{"formula": "KCuO", "sg": "I4/mmm", "xc": "r²SCAN", "mean electron effective mass [m_e]": 0.69}
{"formula": "AgLa2P2O", "sg": "C2/m, no. 12", "xc": "HSE", "calculated band gap [eV]": 0.57}
{"formula": "Sr4P", "sg": "Pm-3m, no. 221", "xc": "r²SCAN+rVV10", "unscreened plasma energy of free electrons [eV]": 1.60, "lowest plasmon [eV]": 4.34, "width of clear window above plasmon [eV]": 0.00, "sunlight absorbed by an opaque piece [%]": 58, "daylight through a 10 nm film [%]": 49, "mean interband ε2 from 800 to 2500 nm": 16}
{"formula": "Hf2Rh3In2", "sg": "R-3m", "xc": "r²SCAN", "unscreened plasma energy of free electrons [eV]": 3.54, "least unscreened plasma energy over polarisations [eV]": 3.30, "lowest plasmon [eV]": 12.65, "sunlight absorbed by an opaque piece [%]": 50, "daylight through a 10 nm film [%]": 25, "width of hyperbolic range [eV]": 0.00}
{"formula": "Ruddlesden–Popper antiperovskite Li7O2Br3", "xc": "r²SCAN", "mean electron effective mass [m_e]": 0.48}
{"formula": "C2H6CoO6", "sg": "P21/c, no. 14", "xc": "r²SCAN+U+rVV10", "nearest neighbours (H–O) [Å]": 0.98, "nearest neighbours (H–C) [Å]": 1.10, "nearest neighbours (C–O) [Å]": 1.26, "nearest neighbours (Co–O) [Å]": 2.05}
{"formula": "Li5SbSe4", "sg": "Immm", "xc": "r²SCAN", "calculated least direct gap [eV]": 1.62, "calculated band gap with spin-orbit coupling [eV]": 1.21}
{"formula": "MnCsSb", "sg": "P4/nmm, no. 129", "xc": "r²SCAN+rVV10", "mean Bader basin volume (Cs) [Å³]": 39.3, "mean Bader basin volume (Mn) [Å³]": 17.1, "mean Bader basin volume (Sb) [Å³]": 43.1}
{"formula": "PtSiS", "sg": "Pbca", "xc": "r²SCAN", "electrons per atom (filled shells, Pt 5d)": 8.8, "band centre from the valence band top (filled shells, Pt 5d) [eV]": -3.72, "electrons per atom (filled shells, Si 3p)": 2.5, "band centre from the valence band top (filled shells, Si 3p) [eV]": -4.03, "electrons per atom (filled shells, S 3p)": 4.6, "band centre from the valence band top (filled shells, S 3p) [eV]": -3.79}
{"formula": "Al9PdCa", "sg": "P63/mmc, no. 194", "xc": "r²SCAN", "absorption of a small sphere in water (400 to 700 nm) [μm²/μm³]": 7.9, "absorption of a small sphere in water (700 to 1350 nm) [μm²/μm³]": 2.8}
{"formula": "Cm2Sn2O7", "sg": "Fd-3m, no. 227", "xc": "r²SCAN shifted to the HSE06 gap", "onset of direct absorption at 10 per μm [eV]": 5.41, "direct absorption at 589 nm [per μm]": 0.00, "efficiency of an ideal solar cell 0.5 μm thick by direct absorption [%]": 0.0}
{"formula": "ScNi2Sn", "sg": "P63/mmc", "xc": "r²SCAN", "unscreened plasma energy of free electrons [eV]": 3.29, "least unscreened plasma energy over polarisations [eV]": 2.26, "lowest plasmon [eV]": 13.95, "sunlight absorbed by an opaque piece [%]": 51, "daylight through a 10 nm film [%]": 26, "width of hyperbolic range [eV]": 0.18}